the aqueous half-reaction [TeO2(OH)4]²⁻ + 2 H⁺ + 2 e⁻ ⇌ [TeO3]²⁻ + 3 H2O by ωB97M-V/SMD//B3LYP-D4 with 12 explicit outer waters plus a DLPNO-CCSD(T) correction found without them (remark: the method's mean absolute error on like measurements is 0.08 V) => standard potential E° vs. SHE 1.06 V
half-cell reaction [Fe(C3H4N2)(H2O)5]³⁺(aq) + e⁻ ⇌ [Fe(C3H4N2)(H2O)5]²⁺(aq), ligand, in any protonation state: pyrazole by PBE0-D3(BJ)/SMD//B3LYP-D4 with no outer waters and a literature proton hydration energy (remark: the same calculation in ωB97M-V/SMD missed its lab check; the method's mean absolute error on like measurements is 0.38 V) => standard potential E° vs. SHE 1.54 V
aqueous half-reaction [VOF(OH)2] + 2 H2O + H⁺ + e⁻ ⇌ [VOF(OH)(H2O)3] by r²SCAN-D4/SMD//B3LYP-D4 with no outer waters (remark: the same calculation in ωB97M-V/SMD missed its lab check; the method's mean absolute error on like measurements is 0.26 V) => standard potential E° vs. SHE -0.05 V
aqueous half-reaction [WO2F(OH)2(H2O)]⁻ + H⁺ + e⁻ ⇌ [WOF(OH)3]⁻ + H2O by PBE0-D3(BJ)/SMD//B3LYP-D4 with 12 explicit outer waters (remark: the method's mean absolute error on like measurements is 0.19 V) => standard potential E° vs. SHE -0.57 V
aqueous half-reaction [TiOCl(H2O)4]⁺ + e⁻ ⇌ [TiCl(OH)2(H2O)3] by PBE0-D3(BJ)/SMD//B3LYP-D4 with no outer waters and a literature proton hydration energy (remark: the same calculation in ωB97M-V/SMD missed its lab check; the method's mean absolute error on like measurements is 0.38 V) => standard potential E° vs. SHE -0.26 V
half-cell reaction [Ni(NH3)4(H2O)2]³⁺(aq) + e⁻ ⇌ [Ni(NH3)4(H2O)2]²⁺(aq) by ωB97M-V/SMD//B3LYP-D4 with 12 explicit outer waters (remark: the method's mean absolute error on like measurements is 0.19 V) => standard potential E° vs. SHE 1.77 V
the aqueous half-reaction [WF4(OH)(H2O)] + H⁺ + e⁻ ⇌ [WF4(H2O)2] by r²SCAN-D4/SMD//B3LYP-D4 with no outer waters (remark: the same calculation in ωB97M-V/SMD missed its lab check; the method's mean absolute error on like measurements is 0.26 V) => standard potential E° vs. SHE -0.61 V
half-reaction [Ru(HO2)3(H2O)3]⁺(aq) + e⁻ → [Ru(HO2)3(H2O)3](aq), ligand, in any protonation state: peroxide by PBE0-D3(BJ)/SMD//B3LYP-D4 with 12 explicit outer waters (remark: the method's mean absolute error on like measurements is 0.19 V) => standard potential E° vs. SHE 0.77 V